First-principles data

## Cu6 Ni1 Zn1 in P4/mmm, no. 123, Ag_{Cu} defect (site 1 of 2), 1 out of 24
HSEsol results
average DOS within approximately ±0.4 eV of the Fermi level: 0.256 states/eV per atom

## YbAu4 in C2/m
hybrid DFT (HSE06) results
average DOS within approximately ±0.4 eV of the Fermi level: 0.389 states/eV per atom